DFT results

Formula & Symmetry & Method & Shear modulus [GPa] & Young's modulus [GPa] & Poisson ratio & Density [g/cm³] & Hydrostatic bulk modulus [GPa] & Universal anisotropy index & expt. \\
\hline
SrMnCoP$_{2}$ & I$\bar{4}$m2, tetragonal & r2SCAN meta-GGA & 44.8 & 109 & 0.22 & 4.93 & 64.4 & 0.51 & - \\
Sr$_{2}$AgZn & Amm2, orthorhombic & r2SCAN meta-GGA & 11.5 & 30.4 & 0.32 & 4.58 & 27.4 & 0.48 & - \\
MgBeSe$_{2}$ & I$\bar{4}$2d, tetragonal & r2SCAN meta-GGA & 30.1 & 77.8 & 0.29 & 3.72 & 62.2 & 0.77 & - \\
VRu$_{3}$P$_{2}$ & Pmc2$_{1}$, orthorhombic & r2SCAN meta-GGA & 112 & 291 & 0.30 & 8.79 & 239 & 0.14 & - \\
NaFeGe$_{2}$O$_{6}$ pyroxene & - & r2SCAN+U & 51.0 & 129 & 0.26 & 4.52 & 84.5 & 0.75 & - \\
EuSn$_{3}$ & Pm$\bar{3}$m, cubic & r2SCAN meta-GGA & 30.6 & 76.5 & 0.25 & 7.84 & 51.0 & 0.11 & - \\
Sr$_{3}$In$_{2}$Ge & Cmcm, orthorhombic & r2SCAN meta-GGA & 23.1 & 56.1 & 0.22 & 4.64 & 32.8 & 0.31 & - \\
CaYAgSe$_{3}$ & P2$_{1}$/m, monoclinic & r2SCAN+rVV10 & 21.7 & 57.2 & 0.32 & 5.35 & 51.8 & 2.5 & - \\
BF$_{3}$ & P2$_{1}$/c, monoclinic & r2SCAN+rVV10 & 4.9 & 12.7 & 0.31 & 2.25 & 10.8 & 10 & BF3 (phase not stated): density 1.87 g/cm³ (143 K, solid, relative density) \\
La$_{2}$TiZnSb$_{2}$O$_{2}$ & P$\bar{4}$m2, tetragonal & r2SCAN meta-GGA & 34.3 & 88.3 & 0.29 & 6.37 & 68.0 & 0.26 & - \\
Ba$_{6}$Mg$_{23}$ & Fm$\bar{3}$m, cubic & r2SCAN meta-GGA & 17.6 & 43.1 & 0.22 & 2.61 & 26.0 & 0.10 & - \\
Sc$_{4}$ZrAl$_{5}$ & P4/mmm, tetragonal & r2SCAN meta-GGA & 34.7 & 91.8 & 0.32 & 3.52 & 86.4 & 17 & - \\
WFeB$_{2}$ & Amm2, orthorhombic & r2SCAN meta-GGA & 172 & 428 & 0.25 & 11.6 & 278 & 0.41 & - \\
InCrS$_{3}$ & Cmc2$_{1}$, orthorhombic & r2SCAN+rVV10 & 23.1 & 59.7 & 0.29 & 4.26 & 39.1 & 3.8 & - \\
Ir2TiGe & I4/mmm & r2SCAN meta-GGA & 60.9 & 169 & 0.39 & 14.6 & 255 & 9.6 & - \\
Sr$_{5}$Al$_{5}$Si & P$\bar{6}$m2, hexagonal & r2SCAN meta-GGA & 23.3 & 58.4 & 0.25 & 3.25 & 39.5 & 0.02 & - \\
cubic elpasolite Rb$_{2}$NaHoF$_{6}$ & - & r2SCAN meta-GGA & 23.5 & 59.4 & 0.26 & 4.60 & 41.7 & 0.27 & - \\
Au$_{2}$SiTe$_{4}$ & I$\bar{4}$2m, tetragonal & r2SCAN+rVV10 & 10.3 & 28.5 & 0.38 & 7.53 & 38.0 & 1.1 & - \\
CaMgZn$_{2}$Ga$_{2}$ & P$\bar{3}$m1, trigonal & r2SCAN meta-GGA & 39.2 & 96.2 & 0.23 & 4.82 & 55.8 & 0.91 & - \\
Zr7Rh3 & P63mc & r2SCAN meta-GGA & 32.6 & 89.3 & 0.37 & 7.54 & 113 & 0.07 & - \\
TbPS & Pnma, orthorhombic & r2SCAN meta-GGA & 57.0 & 140 & 0.23 & 6.10 & 87.5 & 0.37 & - \\
HgAl2S4 & I-4 & r2SCAN meta-GGA & 23.3 & 59.3 & 0.27 & 3.99 & 43.7 & 1.0 & density 4.11 g/cm³ (tetragonal, chalcopyrite type, X-ray density) \\
Sr(BF$_{4}$)$_{2}$ & C2/m, monoclinic & r2SCAN meta-GGA & 12.8 & 34.8 & 0.35 & 3.33 & 36.2 & 9.0 & - \\
HfNiPdAl & P-3m1 & r2SCAN meta-GGA & 62.7 & 167 & 0.33 & 9.90 & 166 & 0.23 & - \\